{"formula": "GaCl₃ on the 2×1 reconstructed Si(100) surface terminated by one H per dimer atom", "case": "molecular adsorbate, areal density 0.85 nm⁻²", "xc": "ωB97M-V//r2SCAN+rVV10", "remark": "not checked against measurements; counts from the monomer, though the vapour can be largely dimers; at best metastable, as a reacted form is lower in r2SCAN+rVV10", "adsorption energy (negative if bound) [eV]": -0.70}